Computed values

We ran r2SCAN+rVV10 on Bi2AlNd in P21/m and found that its ρ_calc is 8.18 g/cm^3, its decomposition energy (negative if stable) is 42 meV/atom and its D(EF) is 0.21 per eV per atom.
When HgBH4 in P42/mnm is calculated with r2SCAN+rVV10, the ρ_calc is 5.03 g/cm^3, the decomposition energy (negative if stable) is 146 meV/atom and the cohesive energy per atom is 2.62 eV per atom.
We ran r2SCAN on NbCu3O4 in P2/c and found that its ρ_calc is 5.66 g/cm^3, its decomposition energy (negative if stable) is 119 meV/atom and its cohesive energy per atom is 5.12 eV per atom.
When BaNiN in P42/mmc is calculated with r2SCAN, the ρ_calc is 6.27 g/cm^3, the decomposition energy (negative if stable) is 79 meV/atom and the D(EF) is 0.43 per eV per atom.
When Pd2CuF6 in Pbca is calculated with r2SCAN, the ρ_calc is 5.75 g/cm^3, the decomposition energy (negative if stable) is 25 meV/atom and the cohesive energy per atom is 3.46 eV per atom.
We ran r2SCAN+rVV10 on GeWTe3 in P-1 and found that its ρ_calc is 7.83 g/cm^3, its decomposition energy (negative if stable) is 31 meV/atom, its cohesive energy per atom is 4.06 eV per atom and its D(EF) is 0.15 per eV per atom.
We ran r2SCAN+U on Mn4SiO10 in P-421m and found that its ρ_calc is 5.05 g/cm^3 and its decomposition energy (negative if stable) is 33 meV/atom.
When ZrRhTe4 in Pmn21 is calculated with r2SCAN+rVV10, the ρ_calc is 7.04 g/cm^3, the cohesive energy per atom is 4.32 eV per atom and the D(EF) is 0.435 per eV per atom.